Simulation summary

With HSE, we obtain for Ba3 Bi4 Br8 I4 Sr9 [C2, #5] a calculated electronic band gap of 2.1 eV. With HSE, we obtain for Na1 Nb3 O8 [Pmmn, #59] a calculated electronic band gap of 4.2 eV.